With r²SCAN, from the optical spectrum, we obtain for tetragonal PdHg2 (space group P4/mmm) an intraband plasma energy ħω_p of 6.04 eV.
Calculations on C15b CaMgNi4 with r²SCAN, from the optical spectrum yield an intraband plasma energy ħω_p of 3.36 eV.
Calculations on YSb3 (space group Pm-3m) with r²SCAN, from the optical spectrum yield an intraband plasma energy ħω_p of 7.64 eV.
With r²SCAN+D4, from the optical spectrum, we obtain for Bi2Ti2S5 (space group P-3m1) an intraband plasma energy ħω_p of 3.69 eV.
With PBEsol, from the optical spectrum, we obtain for trigonal PbNb2CCl2 (space group P-3m1) (wavelength: 633, thickness: 10) an intraband plasma energy ħω_p of 5.66 eV.
With r²SCAN, from the optical spectrum, we obtain for cubic LiAuBi (space group F-43m) an intraband plasma energy ħω_p of 5.77 eV.
Calculations on tetragonal ordered MgIn0.5Ga0.5 (space group P4/mmm) with r²SCAN, from the optical spectrum yield an intraband plasma energy ħω_p of 9.52 eV.
With r²SCAN, from the optical spectrum, we obtain for orthorhombic LiTiIn4 (space group Pmmm) (wavelength: 300, thickness: 10) an intraband plasma energy ħω_p of 3.28 eV.
Calculations on cubic AgTcO3 (space group Pm-3m) with r²SCAN, from the optical spectrum yield an intraband plasma energy ħω_p of 3.98 eV.
With PBEsol, from the optical spectrum, we obtain for Sr2PdSiC6 (space group P-6m2) (wavelength: 633, thickness: 10) an intraband plasma energy ħω_p of 3.82 eV.
With r²SCAN, from the optical spectrum, we obtain for ScMoC2 (space group Pmmn) (wavelength: 633, thickness: 10) an intraband plasma energy ħω_p of 1.93 eV.
With r²SCAN+rVV10, from the optical spectrum, we obtain for hexagonal YGa2 (space group P6/mmm) an intraband plasma energy ħω_p of 4.82 eV.
Calculations on tetragonal Ag2Sr3O4Cl2 (space group I4/mmm) with r²SCAN, from the optical spectrum yield an intraband plasma energy ħω_p of 3.28 eV.
With r²SCAN, from the optical spectrum, we obtain for orthorhombic Ti2IrB2 (space group Cmmm) (wavelength: 633, thickness: 10) an intraband plasma energy ħω_p of 5.13 eV.
With r²SCAN+rVV10, from the optical spectrum, we obtain for tetragonal NaZnBi (space group P4/nmm) an intraband plasma energy ħω_p of 1.67 eV.
With r²SCAN, from the optical spectrum, we obtain for tetragonal Li4Sr3Mg13P4 (space group P4/nmm) an intraband plasma energy ħω_p of 4.19 eV.
With PBEsol, from the optical spectrum, we obtain for tetragonal KIr2P2 (space group I4/mmm) (wavelength: 633, thickness: 10) an intraband plasma energy ħω_p of 3.52 eV.
Calculations on orthorhombic NaPd3SnSi (space group Imm2) with r²SCAN, from the optical spectrum yield an intraband plasma energy ħω_p of 2.85 eV.
With r²SCAN, from the optical spectrum, we obtain for orthorhombic K2Au (space group Cmcm) an intraband plasma energy ħω_p of 2.08 eV.
Calculations on Mg3Ge (space group Fm-3m) with r²SCAN, from the optical spectrum yield an intraband plasma energy ħω_p of 7.26 eV.
Calculations on orthorhombic BaNiGe (space group Pnma) with r²SCAN, from the optical spectrum yield an intraband plasma energy ħω_p of 1.88 eV.
Calculations on tetragonal CaPd2Ge2 (space group P4/nmm) with r²SCAN, from the optical spectrum yield an intraband plasma energy ħω_p of 5.33 eV.
With r²SCAN, from the optical spectrum, we obtain for orthorhombic Rb2Au3 (space group Immm) an intraband plasma energy ħω_p of 4.03 eV.
With r²SCAN, from the optical spectrum, we obtain for hexagonal CaGaSi (space group P-6m2) (wavelength: 480, thickness: 10) an intraband plasma energy ħω_p of 4.50 eV.